orthorhombic InMg3Sn4 (space group Pmmm) by PET-MAD-S 1.6 (machine-learned potential) (remark: without LO-TO splitting) -> top zone-centre optical mode 193 cm-1
trigonal ordered Ba0.5Sr0.5SeO4 (space group P-3m1) by DFT (PBEsol) (remark: without LO-TO splitting) -> top zone-centre optical mode 889 cm-1